Calculated properties

crystal & space group & system & theory & remark & result \\
\hline
CsKAs2P & Fmmm & Ge substituting for As, 1 in 12 & r²SCAN & - & total spin magnetic moment of the cell 1 μ_B; maximum local spin moment 0.147 μ_B \\
Cs2AgCuO4 & Amm2 & - & GGA-PBEsol & doubtful & harmonic average of the effective mass of holes over crystal directions 2.160 m₀ \\
ZrCo$_4$Pd & F-43m & neutral Pd monovacancy, 24-atom cell, from the pure elements & r²SCAN & - & ΔE$_f$ 2.45 eV \\
LaAuAl$_3$Ga$_3$ & P4mm & - & HSE & - & computed energy band gap 0.00 eV \\